Calculated properties

| Crystal | Case | Method | Remark | Result |
|---|---|---|---|---|
| amorphous InGaZnO4 | Zn atom (bonded to 4 O; 3.44 Å from the defect) at interstitial H (charge -1; as H on metal; nearest metals Zn at 1.6 Å, Zn at 1.7 Å, Zn at 3.0 Å, Ga at 3.1 Å and Zn at 3.2 Å) | HSE06 on r²SCAN geometries | such values missed their lab check; a learned potential made the glass; usually not the lowest form at this charge | ⁶⁷Zn quadrupole coupling constant (C_Q) -20.1 MHz |
| In-Ga-Zn oxide (amorphous, 1:1:4 metal atomic ratio) | Zn atom (bonded to 3 O; to 4 O without the defect; 1.77 Å from the defect) at an O vacancy (charge 0; the missing O was bonded to 1 In, 1 Ga and 1 Zn; nearest metals In at 1.1 Å, Zn at 1.8 Å, Ga at 2.9 Å, Zn at 3.1 Å and Zn at 3.3 Å) | LAK on r²SCAN geometries | such values missed their lab check; a learned potential made the glass | ⁶⁷Zn quadrupole coupling constant (C_Q) 21.9 MHz |
| In-Ga-Zn oxide (amorphous, 3:1:2 metal atomic ratio) | Zn atom (bonded to 4 O; 3.89 Å from the defect) at an O vacancy holding one H (charge +1; as H on metal; the missing O was bonded to 1 In, 1 Ga and 2 Zn; nearest metals Ga at 1.7 Å, In at 2.2 Å, Zn at 2.9 Å, Zn at 3.0 Å and Zn at 3.0 Å) | LAK on r²SCAN geometries | such values missed their lab check; a learned potential made the glass; includes a lasting rearrangement of the glass | ⁶⁷Zn quadrupole coupling constant (C_Q) 13.8 MHz |
| In-Ga-Zn oxide (amorphous, 2:1:1 metal atomic ratio) | Zn atom (bonded to 4 O; 3.78 Å from the defect) at an O vacancy holding one H (charge +1; as H on metal; the missing O was bonded to 1 In, 1 Ga and 1 Zn; nearest metals Zn at 1.7 Å, In at 2.1 Å, Ga at 2.5 Å, Ga at 3.0 Å and Zn at 3.6 Å) | r2SCAN | such values missed their lab check; a learned potential made the glass; includes a lasting rearrangement of the glass | ⁶⁷Zn quadrupole coupling constant (C_Q) -20.1 MHz; electric field gradient asymmetry parameter 0.78 |
| amorphous In-Zn oxide (In:Zn = 1:1) | Zn atom (bonded to 4 O; 3.73 Å from the defect) at an O vacancy holding one H (charge +1; as H on metal; the missing O was bonded to 2 In and 1 Zn; nearest metals Zn at 1.9 Å, In at 1.9 Å, In at 2.1 Å, Zn at 3.4 Å and Zn at 3.5 Å) | HSE06 on r²SCAN geometries | such values missed their lab check; a learned potential made the glass | ⁶⁷Zn quadrupole coupling constant (C_Q) -19.1 MHz |
| In-Ga-Zn oxide (amorphous, 2:2:1 metal atomic ratio) | Zn atom (with a share of the trapped electrons; neighbours O at 2.02, 2.09 and 2.22 Å; nearest metal Zn at 2.50 Å; 5.04 Å from the defect) at interstitial H (charge -1; as a hydroxyl; nearest metals Ga at 2.4 Å, Zn at 2.6 Å, Zn at 2.6 Å, In at 2.8 Å and Ga at 2.9 Å) | LAK on r²SCAN geometries | such values missed their lab check; a learned potential made the glass; it may ionize in a larger cell; metals trap two of the electrons, and in HSE06 such forms are almost never as stable as charge +1 | ⁶⁷Zn quadrupole coupling constant (C_Q) 31.3 MHz; electric field gradient asymmetry parameter 0.25 |
| amorphous In-Ga-Zn oxide (In:Ga:Zn = 1:3:6) | Zn atom (bonded to 5 O; 3.34 Å from the defect) at interstitial H (charge -1; as H on metal; nearest metals Zn at 1.6 Å, Zn at 1.7 Å, Ga at 2.3 Å, Zn at 2.8 Å and In at 3.1 Å) | r2SCAN | such values missed their lab check; a learned potential made the glass; usually not the lowest form at this charge | ⁶⁷Zn quadrupole coupling constant (C_Q) -12.9 MHz; electric field gradient asymmetry parameter 0.80 |
| amorphous In-Zn oxide (In:Zn = 1:5) | Zn atom (bonded to 3 O and 1 H; to 4 O without the defect; 1.71 Å from the defect) at interstitial H (charge -1; as H on metal; nearest metals Zn at 1.6 Å, Zn at 1.7 Å, Zn at 2.4 Å, Zn at 2.6 Å and Zn at 3.1 Å) | LAK on r²SCAN geometries | such values missed their lab check; a learned potential made the glass; usually not the lowest form at this charge | ⁶⁷Zn quadrupole coupling constant (C_Q) 35.1 MHz |